Relaxed structures from a DFT study of interstitial Li at the threading screw (c-type) dislocation in AlN (P63mc)

They can include metastable forms and reference structures, such as a clean host or a free molecule. Learned potentials proposed many of the starting structures, and made any amorphous part.

The defect in the dipole's cell (Al336LiN336, net moment 1 μB), relaxed in r2SCAN:
673
Lattice="17.0646 -18.8737 2.4891 20.2065 18.8737 -2.4891 0 0 9.9566" pbc="T T T"
N 26.652 11.688 -1.415
N 17.385 11.674 -1.315
N 15.843 14.34 -1.286
N 20.469 11.693 -1.196
N 23.561 11.7 -1.231
N 18.923 14.403 -1.081
Al 14.234 9.888 -1.011
N 22.02 14.405 -1.038
Al 26.674 9.887 -0.874
Al 15.801 7.222 -0.82
Al 25.106 7.209 -0.754
Al 17.356 9.882 -0.756
Al 15.804 12.545 -0.806
N 20.46 17.106 -0.78
Al 23.562 9.896 -0.689
Al 25.127 12.583 -0.67
Al 17.343 4.504 -0.559
Al 18.9 7.19 -0.647
Al 22.004 7.196 -0.625
Al 20.457 9.889 -0.648
Al 18.91 12.583 -0.609
Al 22.017 12.587 -0.565
Al 20.446 4.498 -0.475
Al 23.552 4.509 -0.536
Al 17.352 15.271 -0.488
Al 20.466 15.277 -0.373
N 34.33 1.796 -0.229
N 4.914 4.511 -0.102
Al 1.8 0.886 0.101
Al 4.901 0.888 0.098
N 7.981 4.624 0.101
Al 14.108 -0.921 0.195
Al 35.943 0.878 0.152
N 31.001 1.734 0.157
N 9.335 2.084 0.178
N 32.809 4.485 0.221
Al 7.944 0.933 0.255
Al 32.741 0.865 0.292
N 9.6 7.221 0.406
Al 15.762 -3.581 0.49
Al 25.043 -3.595 0.508
Al 29.654 -1.394 0.531
Al 6.456 3.602 0.486
N 11.07 -4.502 0.602
N 11.159 4.514 0.591
N 11.159 9.92 0.552
N 29.777 -4.531 0.692
Al 11.063 1.506 0.675
N 29.69 4.528 0.667
Al 12.665 -3.528 0.824
Al 7.981 6.359 0.812
N 12.709 7.216 0.764
Al 26.582 -6.361 0.903
Al 28.07 -3.858 0.881
Al 31.276 3.548 0.913
Al 9.449 3.781 0.887
N 28.185 7.208 0.877
N 14.257 9.916 0.889
N 12.872 1.968 1.036
N 26.636 9.887 1.026
N 7.987 -4.482 1.06
N 31.394 -1.904 1.082
N 14.279 4.559 1.097
N 26.572 4.558 1.102
N 15.815 7.216 1.08
N 25.064 7.217 1.142
N 17.367 9.894 1.141
N 15.827 12.592 1.086
Al 11.136 -6.285 1.181
N 9.57 -1.732 1.229
N 28.068 1.929 1.232
Al 11.118 6.314 1.171
N 23.54 9.907 1.211
N 25.1 12.601 1.232
Al 9.577 -8.989 1.32
Al 29.746 -6.305 1.296
N 17.34 4.475 1.34
Al 29.779 6.303 1.28
N 18.899 7.182 1.253
N 21.986 7.193 1.276
Al 12.673 9.011 1.326
N 20.453 9.895 1.252
N 18.921 12.601 1.29
N 22.008 12.605 1.334
N 4.913 -4.472 1.353
N 20.433 4.476 1.426
N 23.519 4.499 1.366
N 17.397 15.307 1.406
Al 9.572 -3.614 1.515
N 6.439 -1.77 1.534
N 25.029 1.829 1.539
Al 28.225 8.994 1.467
Al 14.227 11.711 1.487
N 20.476 15.302 1.525
Al 8.024 -6.296 1.554
Al 31.328 -3.623 1.636
N 15.763 1.75 1.575
Al 12.702 3.687 1.559
Al 28.161 3.745 1.582
Al 14.234 6.349 1.578
Al 26.641 6.346 1.635
Al 15.788 9.012 1.628
N 3.361 -1.767 1.679
N 34.391 -1.751 1.657
N 18.87 1.77 1.66
N 21.968 1.777 1.66
Al 25.102 9.003 1.719
Al 26.66 11.659 1.669
Al 29.547 1.053 1.809
Al 17.332 6.298 1.813
Al 18.898 8.985 1.804
Al 22.003 8.994 1.836
Al 17.357 11.679 1.761
Al 23.563 11.69 1.848
Al 15.817 14.368 1.759
Al 6.479 -3.605 1.922
N 26.283 -0.81 1.923
Al 15.768 3.608 1.912
Al 25.085 3.644 1.948
Al 20.442 6.293 1.909
Al 23.544 6.309 1.854
Al 20.46 11.684 1.881
N 17.287 -0.93 1.983
N 20.389 -0.924 1.967
N 23.443 -0.919 1.99
N 1.8 0.926 2.001
N 4.906 0.935 2.003
N 35.948 0.93 2.045
Al 18.918 14.373 1.999
Al 22.022 14.378 2.041
Al 3.37 -3.597 2.085
N 14.086 -0.975 2.115
N 29.201 -0.651 2.071
N 7.951 0.947 2.12
Al 18.878 3.601 2.068
Al 21.986 3.605 2.075
Al 27.816 -1.741 2.195
Al 7.89 -0.88 2.229
Al 10.675 -0.708 2.208
Al 14.132 0.948 2.185
Al 26.555 0.966 2.168
N 32.747 0.968 2.203
N 18.864 -14.378 2.34
N 18.861 -3.615 2.252
N 21.97 -3.615 2.265
Al 32.763 -0.952 2.308
Al 4.903 -0.907 2.344
Al 17.309 0.91 2.329
Al 23.52 0.923 2.328
Al 20.486 17.068 2.296
N 15.732 -14.385 2.437
N 20.425 -6.299 2.435
N 15.748 -3.619 2.385
N 25.079 -3.586 2.413
Al 1.809 -0.908 2.388
Al 35.961 -0.912 2.393
Al 20.421 0.91 2.355
N 10.979 1.009 2.44
N 6.475 3.627 2.392
N 17.31 -11.695 2.519
N 20.424 -11.679 2.488
N 18.87 -8.994 2.52
N 17.314 -6.304 2.489
N 23.544 -6.295 2.531
N 23.524 -11.638 2.609
N 15.763 -9.009 2.634
N 21.98 -8.976 2.554
N 14.193 -11.689 2.697
N 25.105 -8.976 2.74
N 14.208 -6.341 2.69
N 12.638 -3.681 2.729
Al 15.732 -1.769 2.723
Al 18.848 -1.784 2.656
Al 21.932 -1.784 2.667
Al 3.356 1.784 2.683
N 9.553 3.704 2.746
N 8.026 6.335 2.711
N 26.656 -6.272 2.802
N 28.146 -3.508 2.769
Al 24.972 -1.748 2.774
Al 6.438 1.791 2.78
Al 34.4 1.76 2.808
N 31.294 3.7 2.799
Al 17.312 -15.298 2.887
Al 20.421 -15.293 2.863
N 12.645 -8.994 2.888
Al 20.418 -4.482 2.905
Al 18.874 -12.599 3.038
N 11.079 -11.676 2.998
Al 17.321 -4.483 2.962
Al 23.523 -4.475 2.985
Al 9.494 1.859 3.049
Al 4.908 4.489 2.973
Al 14.197 -15.309 3.06
Al 15.769 -12.605 3.142
Al 21.971 -12.582 3.084
Al 17.33 -9.905 3.147
Al 20.426 -9.887 3.109
Al 18.877 -7.189 3.068
Al 21.975 -7.174 3.095
N 11.089 -6.302 3.081
N 11.16 6.286 3.071
Al 23.517 -9.86 3.226
N 9.539 -8.985 3.218
Al 15.788 -7.211 3.193
N 29.777 -6.207 3.195
Al 14.241 -4.54 3.174
Al 7.977 4.53 3.231
N 29.741 6.312 3.181
N 12.713 8.979 3.226
Al 14.228 -9.9 3.328
Al 25.078 -7.173 3.281
Al 26.621 -4.445 3.28
Al 12.726 -1.958 3.316
Al 32.895 4.535 3.271
Al 12.664 -12.597 3.386
N 9.432 -3.72 3.384
Al 31.425 1.963 3.373
N 28.085 3.776 3.448
N 28.195 8.997 3.366
N 14.285 11.67 3.384
Al 26.638 -9.86 3.479
Al 12.682 -7.204 3.478
N 7.964 -6.325 3.455
N 12.67 3.529 3.456
N 14.25 6.276 3.472
N 26.604 6.351 3.535
Al 9.567 7.202 3.476
N 15.816 8.975 3.526
Al 11.126 -9.894 3.625
Al 28.196 -7.151 3.595
N 31.386 -3.497 3.556
N 25.083 9.006 3.618
Al 11.128 9.896 3.631
N 26.643 11.676 3.569
N 15.902 14.334 3.645
Al 11.105 -4.514 3.668
N 29.657 1.399 3.659
Al 11.075 4.504 3.688
N 17.351 6.267 3.712
N 18.917 8.968 3.703
N 22.004 8.984 3.737
N 17.396 11.66 3.656
N 23.559 11.704 3.748
Al 9.573 -7.206 3.839
Al 29.736 -4.386 3.789
N 6.44 -3.571 3.832
N 10.969 -1.365 3.802
N 15.786 3.563 3.803
Al 29.771 4.52 3.757
N 20.449 6.269 3.808
N 23.537 6.281 3.757
N 20.474 11.687 3.782
Li 29.352 -0.553 3.928
N 25.081 3.58 3.856
Al 12.665 7.195 3.854
Al 28.219 7.209 3.947
N 18.945 14.388 3.9
N 22.03 14.404 3.942
N 3.355 -3.569 3.985
N 26.614 0.849 4.03
N 18.887 3.571 3.966
N 21.986 3.569 3.975
Al 14.235 9.881 3.968
N 7.914 -0.861 4.075
N 14.124 0.867 4.1
Al 26.666 9.883 4.11
Al 7.977 -4.591 4.177
Al 9.294 -2.052 4.207
N 4.896 -0.872 4.243
N 32.966 -0.837 4.226
N 17.309 0.876 4.222
N 23.543 0.872 4.231
Al 27.996 2.05 4.165
Al 14.198 4.49 4.151
Al 26.609 4.603 4.23
Al 15.779 7.189 4.157
Al 25.087 7.228 4.23
Al 17.354 9.868 4.219
Al 15.825 12.539 4.156
N 20.501 17.105 4.198
N 1.823 -0.874 4.286
N 36.021 -0.868 4.285
N 20.433 0.878 4.254
Al 12.456 1.768 4.257
Al 18.891 7.181 4.33
Al 20.455 9.883 4.33
Al 23.555 9.902 4.291
Al 25.127 12.587 4.309
Al 4.914 -4.499 4.432
Al 17.316 4.491 4.416
Al 23.544 4.499 4.447
Al 21.996 7.193 4.355
Al 18.917 12.571 4.371
Al 22.018 12.587 4.415
Al 20.437 4.492 4.504
Al 17.385 15.256 4.493
N 15.805 -1.825 4.617
N 18.893 -1.813 4.554
N 22.019 -1.813 4.566
Al 31.441 -1.813 4.582
N 3.39 1.813 4.583
Al 15.708 1.803 4.596
Al 25.122 1.781 4.649
Al 20.481 15.275 4.604
Al 6.445 -1.804 4.672
N 25.217 -1.805 4.684
Al 34.473 -1.811 4.713
N 6.525 1.813 4.681
Al 18.867 1.804 4.73
Al 21.994 1.802 4.74
N 34.479 1.832 4.7
N 17.312 -15.263 4.786
N 20.427 -15.26 4.763
N 20.446 -4.499 4.805
Al 3.367 -1.805 4.764
N 18.877 -12.579 4.938
N 17.332 -4.51 4.861
N 23.583 -4.495 4.889
N 9.706 1.861 4.907
N 4.941 4.5 4.875
N 14.191 -15.261 4.953
N 15.76 -12.58 5.041
N 21.988 -12.566 4.985
N 17.329 -9.9 5.046
N 20.437 -9.882 5.01
N 18.885 -7.197 4.968
N 22 -7.183 4.996
Al 20.448 -0.886 5.044
N 23.548 -9.866 5.124
N 15.789 -7.231 5.091
N 14.268 -4.617 5.07
N 12.916 -2.077 5.149
Al 17.348 -0.883 5.055
Al 23.582 -0.882 5.074
Al 1.834 0.887 5.08
Al 4.944 0.884 5.087
Al 36.02 0.884 5.127
N 8.059 4.519 5.121
Al 17.313 -17.094 5.193
N 14.212 -9.882 5.226
N 25.125 -7.182 5.177
N 26.76 -4.469 5.177
Al 14.307 -0.925 5.222
Al 8.135 0.926 5.184
N 31.601 2.073 5.18
N 32.906 4.604 5.173
N 12.654 -12.541 5.277
Al 18.89 -3.58 5.33
Al 22 -3.581 5.341
Al 26.862 -1.005 5.28
Al 32.991 0.918 5.317
Al 18.873 -14.396 5.417
N 26.673 -9.878 5.377
N 12.653 -7.207 5.38
N 9.611 7.196 5.374
Al 15.77 -14.4 5.514
N 11.095 -9.885 5.525
N 28.25 -7.192 5.491
Al 20.435 -6.278 5.513
Al 15.793 -3.596 5.451
Al 25.13 -3.589 5.501
N 28.626 -1.719 5.511
Al 6.481 3.583 5.48
N 11.157 9.877 5.53
Al 17.331 -11.701 5.597
Al 20.426 -11.687 5.566
Al 18.883 -8.988 5.597
Al 21.977 -8.973 5.634
Al 17.34 -6.289 5.563
Al 23.542 -6.275 5.614
N 11.093 -4.503 5.566
Al 29.902 1.418 5.607
N 11.18 4.505 5.582
Al 23.515 -11.664 5.695
Al 15.796 -9.007 5.713
N 9.543 -7.198 5.74
N 29.868 -4.509 5.693
Al 11.19 -1.495 5.652
N 29.761 4.507 5.661
Al 14.237 -11.679 5.772
Al 25.086 -8.976 5.814
Al 14.271 -6.35 5.783
Al 9.582 3.533 5.807
Al 8.018 6.296 5.781
N 12.707 7.191 5.751
N 28.193 7.21 5.848
Al 26.661 -6.275 5.861
Al 12.803 -3.772 5.858
N 14.268 9.873 5.867
Al 12.683 -8.996 5.966
Al 28.296 -3.544 5.979
N 9.382 -1.958 6.019
N 28.07 1.938 5.999
Al 31.449 3.725 5.968
N 14.268 4.487 6.033
N 26.649 9.905 6.009
Al 11.131 -11.676 6.084
Al 11.135 -6.301 6.146
N 7.975 -4.548 6.08
N 26.615 4.554 6.128
N 15.813 7.184 6.053
N 25.079 7.217 6.129
N 17.378 9.863 6.118
N 15.862 12.518 6.056
N 12.685 1.74 6.198
Al 11.115 6.287 6.161
Al 29.785 6.304 6.247
N 18.907 7.172 6.231
N 20.46 9.89 6.231
N 23.547 9.909 6.191
N 25.112 12.612 6.208
Al 9.579 -8.989 6.296
Al 29.76 -6.296 6.271
N 4.915 -4.465 6.332
N 17.345 4.474 6.319
N 23.541 4.476 6.345
N 21.996 7.186 6.256
Al 12.677 8.985 6.303
N 18.929 12.589 6.272
N 22.016 12.606 6.314
N 31.551 -1.871 6.445
N 20.447 4.47 6.405
Al 28.233 8.999 6.444
N 17.391 15.284 6.399
Al 9.552 -3.676 6.54
N 15.815 1.776 6.499
Al 12.681 3.621 6.488
Al 28.2 3.657 6.548
Al 14.231 6.3 6.532
Al 14.248 11.658 6.458
N 20.481 15.303 6.503
Al 8.018 -6.337 6.557
Al 31.399 -3.709 6.644
N 34.518 -1.784 6.61
N 6.492 -1.741 6.568
N 25.126 1.745 6.554
N 18.895 1.77 6.631
N 22.004 1.765 6.642
Al 26.66 6.344 6.625
Al 15.794 8.982 6.602
Al 26.684 11.69 6.647
N 3.386 -1.763 6.665
Al 25.113 9.009 6.698
Al 17.378 11.641 6.742
Al 17.338 6.292 6.791
Al 23.558 6.297 6.83
Al 18.909 8.973 6.783
Al 22.012 8.99 6.814
Al 23.574 11.695 6.826
Al 15.866 14.26 6.774
Al 6.487 -3.599 6.902
Al 29.976 -0.977 6.861
N 20.435 -0.926 6.942
Al 15.777 3.61 6.889
Al 25.115 3.603 6.907
Al 20.451 6.287 6.886
Al 20.47 11.68 6.86
N 17.34 -0.93 6.96
N 23.537 -0.94 6.956
N 1.832 0.928 6.981
N 4.952 0.936 6.982
N 36.003 0.929 7.033
Al 18.889 3.6 7.042
Al 18.927 14.369 6.976
Al 22.031 14.381 7.019
N 17.347 -17.057 7.091
Al 3.378 -3.595 7.069
N 14.301 -0.938 7.086
N 8.159 0.983 7.105
Al 22.001 3.596 7.054
N 18.881 -3.615 7.23
N 21.992 -3.622 7.24
N 26.678 -0.994 7.202
Al 8.123 -0.941 7.175
Al 11.569 0.727 7.177
Al 14.359 0.889 7.195
Al 26.744 0.936 7.163
N 32.957 0.926 7.18
N 18.885 -14.375 7.318
Al 4.945 -0.904 7.328
Al 33.009 -0.907 7.291
N 29.992 0.781 7.295
Al 17.35 0.911 7.302
Al 20.445 0.908 7.33
Al 23.564 0.902 7.307
Al 20.482 17.067 7.279
N 15.772 -14.365 7.413
N 20.432 -6.303 7.412
N 25.105 -3.659 7.387
N 15.773 -3.621 7.356
N 11.278 -0.991 7.41
Al 1.837 -0.906 7.371
Al 36.021 -0.912 7.38
N 6.496 3.623 7.376
N 17.324 -11.686 7.497
N 20.436 -11.685 7.467
N 18.878 -8.994 7.498
N 21.986 -8.991 7.532
N 17.325 -6.305 7.464
N 23.544 -6.314 7.512
N 23.546 -11.678 7.591
N 15.774 -8.995 7.614
Al 18.883 -1.784 7.635
Al 21.974 -1.789 7.635
N 14.222 -11.65 7.673
N 25.101 -9.011 7.71
N 26.652 -6.367 7.749
N 14.225 -6.326 7.684
N 12.697 -3.694 7.717
Al 15.808 -1.786 7.744
Al 25.051 -1.808 7.704
Al 3.384 1.785 7.659
Al 6.511 1.773 7.716
N 9.61 3.687 7.712
N 8.037 6.341 7.674
Al 20.44 -15.294 7.84
Al 34.45 1.775 7.821
Al 17.336 -15.294 7.865
N 12.65 -8.981 7.866
Al 17.336 -4.488 7.936
Al 20.429 -4.485 7.882
N 28.21 -3.773 7.851
N 31.313 3.585 7.852
Al 14.24 -15.284 8.02
Al 18.883 -12.598 8.017
N 11.095 -11.66 7.987
Al 18.882 -7.19 8.047
N 11.094 -6.275 8.047
Al 23.523 -4.495 7.971
Al 12.756 -1.849 8.017
Al 4.919 4.48 7.955
Al 15.783 -12.591 8.118
Al 21.981 -12.596 8.065
Al 17.336 -9.899 8.127
Al 20.429 -9.894 8.088
Al 21.974 -7.188 8.074
Al 31.294 1.698 8.098
N 11.162 6.306 8.062
N 29.739 6.275 8.146
Al 23.522 -9.892 8.201
N 9.544 -8.967 8.198
Al 15.799 -7.203 8.18
Al 25.068 -7.218 8.248
N 29.79 -6.334 8.171
Al 26.591 -4.581 8.231
Al 14.271 -4.523 8.202
Al 8.005 4.542 8.161
N 12.712 8.99 8.204
Al 14.239 -9.877 8.31
Al 28.096 -2.012 8.321
Al 9.52 1.965 8.301
Al 32.896 4.473 8.288
N 28.2 8.985 8.343
Al 12.707 -12.54 8.375
N 9.584 -3.517 8.438
N 12.821 3.728 8.358
N 14.289 6.332 8.433
N 14.271 11.673 8.363
Al 26.634 -9.891 8.455
Al 12.685 -7.191 8.452
N 8.004 -6.266 8.452
N 31.455 -3.804 8.499
N 28.174 3.558 8.456
N 26.639 6.304 8.519
Al 9.566 7.202 8.46
N 15.823 8.996 8.504
Al 11.129 -9.879 8.607
Al 28.187 -7.207 8.575
Al 11.145 4.518 8.647
N 25.096 8.996 8.595
Al 11.122 9.889 8.609
Al 11.177 -4.495 8.665
N 29.834 -1.469 8.671
Al 29.793 4.486 8.73
N 17.361 6.279 8.694
N 23.544 6.282 8.729
N 18.919 8.975 8.684
N 22.007 8.986 8.714
Al 9.59 -7.186 8.83
Al 29.778 -4.553 8.752
N 6.469 -3.556 8.793
N 11.28 1.376 8.778
N 15.815 3.578 8.799
N 25.08 3.581 8.804
N 20.455 6.274 8.786
Al 12.68 7.211 8.82
N 18.902 3.574 8.942
Al 28.232 7.196 8.934
N 3.371 -3.567 8.966
N 14.337 0.869 9.043
N 21.994 3.574 8.953
Al 8.057 -4.481 9.134
N 8.132 -0.859 9.09
N 32.954 -0.882 9.146
N 26.667 0.89 9.085
Al 14.278 4.597 9.149
Al 31.537 -2.059 9.166
Al 9.801 -1.759 9.246
N 4.946 -0.87 9.221
N 17.358 0.877 9.202
N 20.44 0.878 9.229
N 23.541 0.87 9.204
Al 12.957 2.059 9.18
Al 26.649 4.531 9.173
N 1.828 -0.877 9.269
N 35.999 -0.88 9.28
Al 28.197 1.897 9.336
Al 4.942 -4.487 9.408
N 18.843 -1.814 9.534
N 21.934 -1.822 9.531
N 24.963 -1.864 9.571
Al 6.549 -1.796 9.587
N 15.716 -1.811 9.645
N 3.352 1.814 9.558
N 6.444 1.831 9.612
Al 15.809 1.811 9.636
Al 25.097 1.842 9.604
N 20.441 -15.259 9.74
Al 3.393 -1.802 9.735
Al 34.44 -1.814 9.714
Al 18.892 1.81 9.716
Al 21.993 1.809 9.716
N 17.325 -15.26 9.766
N 17.297 -4.504 9.839
N 20.412 -4.505 9.782
N 14.21 -15.263 9.926
N 18.877 -12.577 9.917
N 18.867 -7.196 9.948
N 23.517 -4.52 9.87
N 12.537 -1.856 9.876
N 15.761 -12.577 10.019
N 21.989 -12.575 9.965
N 17.318 -9.893 10.026
N 20.428 -9.887 9.989
N 21.976 -7.195 9.973
Al 17.297 -0.88 10.045
Al 20.396 -0.885 10.024
Al 23.462 -0.889 10.046
Al 26.418 -0.856 10.04
N 23.533 -9.883 10.099
N 15.759 -7.206 10.078
N 25.074 -7.24 10.149
N 26.557 -4.648 10.122
N 14.184 -4.518 10.092
Al 17.34 -17.09 10.176
N 14.202 -9.889 10.21
N 27.844 -2.104 10.2
N 12.649 -12.584 10.276
Al 18.861 -3.581 10.308
Al 21.957 -3.584 10.32
Al 18.882 -14.395 10.396
N 26.664 -9.885 10.358
N 12.636 -7.201 10.35
Al 15.776 -14.396 10.489
Al 20.426 -11.69 10.544
N 11.092 -9.893 10.505
N 28.216 -7.203 10.482
Al 17.323 -6.284 10.546
Al 20.418 -6.281 10.491
Al 17.328 -11.697 10.576
Al 18.875 -8.988 10.576
Al 21.969 -8.981 10.61
Al 23.516 -6.292 10.587
Al 23.516 -11.673 10.666
Al 15.781 -8.996 10.693
N 9.546 -7.193 10.727
Al 14.23 -11.692 10.757
Al 25.065 -9.005 10.795
Al 14.226 -6.298 10.756
Al 12.676 -8.991 10.945
Al 11.124 -11.692 11.057
N 17.293 -17.066 12.077
